Simulation summary

a mean-field microkinetic model on rev-vdW-DF2 (worse than guessing on published processes) gives Ni deposited on Ni(111) by thermal ALD, precursor Ni(dmap)2, co-reactant H2 (doses: 10 Pa for 2 s then 100 Pa for 10 s, with 5 s purges, dmap: 1-dimethylamino-2-propoxide) (remark: this model missed its lab check; may miss an oxide, with no Hubbard U; the model has no sink for the precursor's carbon, so any that stays limits growth; self-limited growth) a net areal density of Ni atoms added per cycle at 200 °C of 9.1 atoms/nm² and a net areal density of Ni atoms added per cycle at 300 °C of 15 atoms/nm².